Simulation summary

We ran r2SCAN on Ti₃FeNi₂ (space group P4/mmm) and found that its magnetic moment on the iron atom is -1.32 μ_B and its magnetic moment on the nickel atom is 0.12 μ_B. We ran r2SCAN on Fe2Ir4GaAl (space group P4/mmm) and found that its D_calc is 14.9 g/cm3.